First-principles data

compound, space group, case, theory, remark, result
AgRh₂Ru, "P3m1, #156", on the lattice of RuAgCu2, GGA-PBEsol, -, mean NN distance 2.593 Å; mean Rh-site bond distance (CN = 12) 2.645 Å
GeSi, "P-6m2, #187", "+3.6% biaxial strain in the (0001) plane, other dimensions held", r²SCAN, -, mean NN distance 2.425 Å; shortest Ge–neighbor distance in the first coordination shell 2.465 Å; longest center-to-vertex distance in the Ge coordination polyhedron 2.495 Å
GeNNaO, "R3m, #160", -, r²SCAN, doubtful, mean NN distance 1.854 Å; mean Ge-site bond distance (CN = 2) 1.658 Å
α-aluminium, -, "+1.6% biaxial strain in the (111) plane, other dimensions held", GGA-PBEsol, -, mean NN distance 2.854 Å; shortest Al–neighbor distance in the first coordination shell 2.854 Å; longest center-to-vertex distance in the Al coordination polyhedron 2.884 Å
Na2PbO2, I4/mmm, on the lattice of Na2HgO2, GGA-PBEsol, -, mean NN distance 2.140 Å; mean Pb-site bond distance (CN = 2) 2.091 Å
CHfN₃V₃, "P4mm, #99", on the lattice of Ti3HfCN3, GGA-PBEsol, -, mean NN distance 2.040 Å; mean V-site bond distance (CN = 6) 2.152 Å
CaF₆Sn, "Fm-3m, #225", on the lattice of CaPbF6, r²SCAN, -, mean NN distance 2.035 Å; mean Sn-site bond distance (CN = 6) 1.994 Å
Al₂GaPSb₂, "Cm, #8", on the lattice of GaAl2AsSb2, GGA-PBEsol, -, mean NN distance 2.500 Å; mean P-site bond distance (CN = 4) 2.437 Å
AuGa, "P2₁3, #198", on the lattice of PdGa, GGA-PBEsol, -, mean NN distance 2.568 Å; mean Au-site bond distance (CN = 13) 2.804 Å
PbFBr, P4/nmm, on the lattice of BaFBr, GGA-PBEsol, -, mean NN distance 2.857 Å; mean Pb-site bond distance (CN = 4) 2.608 Å
NiAl (nickel monoaluminide), "P-6m2, #187", on the lattice of TiAl, GGA-PBEsol, -, mean NN distance 2.834 Å; mean Ni-site bond distance (CN = 12) 2.841 Å
Al₂CaSi₂, "P-3m1, #164", on the lattice of SrAl2Si2, GGA-PBEsol, -, mean NN distance 2.645 Å; mean Ca-site bond distance (CN = 6) 3.106 Å
rock-salt calcium monosulfide, "Fm-3m, #225", "+2.4% biaxial strain in the (001) plane, other dimensions held", GGA-PBEsol, -, mean NN distance 2.816 Å; shortest S–neighbor distance in the first coordination shell 2.816 Å; longest center-to-vertex distance in the S coordination polyhedron 2.883 Å
AgCuTi2, P3m1, on the lattice of AgCuAl2, r²SCAN, -, mean NN distance 2.646 Å; mean Ti-site bond distance (CN = 12) 2.783 Å
AgBr, Fm-3m, on the lattice of AgCl, r²SCAN, -, mean NN distance 2.770 Å; mean Br-site bond distance (CN = 6) 2.770 Å
GeP3, R-3m, on the lattice of SnP3, GGA-PBEsol, -, mean NN distance 2.334 Å; mean Ge-site bond distance (CN = 6) 2.770 Å
AlIn₂PSb₂, "I-4m2, #119", on the lattice of In2GaPSb2, GGA-PBEsol, -, mean NN distance 2.622 Å; mean Al-site bond distance (CN = 4) 2.656 Å
Cl₆Rb₂W, "Fm-3m, #225", on the lattice of Cs2WCl6, r²SCAN, -, mean NN distance 2.661 Å; mean Rb-site bond distance (CN = 12) 3.641 Å
GeMgSc, "P6₃mc, #186", on the lattice of ScAuGe, r²SCAN, -, mean NN distance 2.651 Å; mean Mg-site bond distance (CN = 7) 2.797 Å
AlCu3, P-6m2, on the lattice of NiCu3, GGA-PBEsol, -, mean NN distance 2.490 Å; mean Al-site bond distance (CN = 12) 2.507 Å
VPdSi, P4/nmm, on the lattice of TiPdSi, GGA-PBEsol, -, mean NN distance 2.556 Å; mean V-site bond distance (CN = 9) 2.664 Å
Li2CuPb, F-43m, on the lattice of Li2CuSn, GGA-PBEsol, -, mean NN distance 2.691 Å; mean Pb-site bond distance (CN = 8) 2.691 Å
LaAlGe (lanthanum aluminum germanide), "I4₁md, #109", "+3.6% biaxial strain in the (001) plane, other dimensions held", GGA-PBEsol, -, mean NN distance 2.754 Å; shortest Al–neighbor distance in the first coordination shell 2.484 Å; longest center-to-vertex distance in the Al coordination polyhedron 2.535 Å
IrMoPtW, "Pmm2, #25", on the lattice of WMoIrCu, GGA-PBEsol, -, mean NN distance 2.679 Å; mean Pt-site bond distance (CN = 12) 2.712 Å
L12 scandium trialuminide, "Pm-3m, #221", on the lattice of ScGa3, GGA-PBEsol, -, mean NN distance 2.863 Å; mean Al-site bond distance (CN = 12) 2.863 Å
monoclinic digallium trisulfide, "Cc, #9", -, GGA-PBEsol, doubtful, mean NN distance 2.246 Å
AlGaN₂, "P3m1, #156", on the lattice of InAlN2, GGA-PBEsol, -, mean NN distance 2.021 Å; mean Ga-site bond distance (CN = 4) 2.050 Å
Rh₃S₂Sn₂, "R-3m, #166", on the lattice of Ni3Sn2S2, GGA-PBEsol, -, mean NN distance 2.391 Å; mean Rh-site bond distance (CN = 2) 2.273 Å
AgCu2Sb, P-6m2, on the lattice of InCu2Sb, GGA-PBEsol, -, mean NN distance 2.590 Å; mean Ag-site bond distance (CN = 6) 2.682 Å
tetragonal yttrium dicarbide, -, +0.75% shear strain between [001] and [100], GGA-PBEsol, -, mean NN distance 1.675 Å; shortest Y–neighbor distance in the first coordination shell 2.424 Å; longest center-to-vertex distance in the Y coordination polyhedron 2.648 Å
Ag₂GeLi, "Fm-3m, #225", on the lattice of LiCu2Ge, GGA-PBEsol, -, mean NN distance 2.516 Å; mean Ag-site bond distance (CN = 8) 2.516 Å
CdS₂Zn, "P-4m2, #115", on the lattice of CdZnSe2, GGA-PBEsol, -, mean NN distance 2.499 Å; mean S-site bond distance (CN = 4) 2.540 Å